## Na₂TlAsO₄ (#121)
SevenNet-l3i5 (machine-learned potential) results
E_form: -1.49 eV per atom

## VTi₂Si₃C₆ (#156), [112̄0] axis strained uniaxially by -2%
MACE-MPA-0 (machine-learned potential) results
strain energy: 3.252 meV/atom
stress along the uniaxial loading direction (positive for tension): -4.543 GPa